Calculated properties

- V₂O(PO₄) [I4₁/amd]: r2SCAN+U principal EFG component Vzz at the V site 4.58 ×10²¹ V/m², EFG asymmetry (V) 0.52, V quadrupolar coupling constant CQ (absolute value) 5.75 MHz, max. NQR freq. (V) 1.20 MHz, principal EFG component Vzz at the P site 1.12 ×10²¹ V/m², EFG asymmetry (P) 0.00
- Ti₄CrAu₃ [P4/mmm]: DFT-r2SCAN (remark: metallic, and in good metals electrons carry most of the heat) ratio of bulk modulus to shear modulus 2.46, longitudinal sound velocity 4.43 km s⁻¹, sound velocity vT (shear mode) 2.28 km s⁻¹, mean acoustic wave velocity 2.55 km s⁻¹, Debye temperature 299 K, minimal lattice thermal conductivity (k_min) 0.78 W/m-K